First-principles data

According to PET-OMAD-S (machine-learned potential), ordered Hf$_{0.25}$Ti$_{0.75}$Si (Pmmn) has a ΔH$_f$ of -0.60 eV per atom.
At the PET-OMAD-S+D3(BJ) (machine-learned potential) level, BiGaSe$_2$Te (R3m) shows a ΔH$_f$ of -0.31 eV per atom.